Computed values

crystal  case  functional  remark  result
reaction Mo(N(CH3)2)* + O* → Mo(CH3NCH2)* + OH* on Mo(111)  -  RPBE//rev-vdW-DF2  -  activation energy E_a (reference: reactants adsorbed separately) 1.04 eV
the reaction Ru(C2H5)Cl(CO)3* + H* → RuCl(CO)3* + C2H6* on Ru(0001)  -  RPBE//rev-vdW-DF2  a ligand is bound by another atom than usual  activation energy E_a (reference: reactants adsorbed separately) 1.08 eV
the reaction CCH2CHC* + O* → CCHCHC* + OH* on Rh(211)  -  rev-vdW-DF2  this method missed its lab check  activation energy E_a (reference: reactants adsorbed separately) 0.89 eV
reaction Mo(Cp)* + H* → Mo* + CpH* on Si-terminated tetragonal MoSi2(112)  -  rev-vdW-DF2  this method missed its lab check; the saddle is only one stage's, and another may be higher; a much lower path may exist; DFT didn't follow the whole path  activation energy E_a (reference: reactants adsorbed separately) 2.93 eV
the reaction CHCHCCHC* + O* → CCHCCHC* + OH* on Ni(111)  -  rev-vdW-DF2  this method missed its lab check  activation energy E_a (reference: reactants adsorbed separately) 1.55 eV
surface reaction RhCl(CO)2* + AlH3* ⟶ AlH3Cl* + Rh(CO)2* on the Al/Rh-terminated RhAl(110) slab  -  r²SCAN+rVV10//rev-vdW-DF2  the same calculation in rev-vdW-DF2 missed its lab check; further bonds break past the saddle  activation energy E_a (reference: reactants adsorbed separately) 0.91 eV
the reaction CH3OH* + F* → CH3O* + HF* on Ir(111) precovered with 11.6 F per nm²  1.03 nm² cell  rev-vdW-DF2  this method missed its lab check on clean surfaces' barriers; only an estimate, as no saddle converged  activation energy E_a (reference: reactants adsorbed separately) 0.49 eV; ΔE_a,app (covered − clean), with gas-phase reference states -0.85 eV